1. NaIrF6 [R-3], +1.5% uniaxial strain along [1-100]: r²SCAN ρ 4.672 g/cm³, ⟨dNN⟩ 1.935 Å
2. Nb3SeS5 [R3]: r2SCAN+D3(BJ) ρ 4.841 g/cm³, ⟨dNN⟩ 2.480 Å, unit cell dimension a 5.869 Å, cell parameter along the c axis 17.87 Å, average distance from the Nb site to its 6 nearest neighbors 2.494 Å